DFT (r2SCAN) gives Ge diffusion by exchange with a vacancy in Hf (space group No. 194) (on the Hf sublattice, in a pair with one Hf vacancy) a local magnetic moment on Ge in the transition state of 0 Bohr magnetons, a V$_{rel}$ (saddle point) of -11.8 Å³ and a d$_{min}$(Ge-Hf) at the TS of 2.72 Å.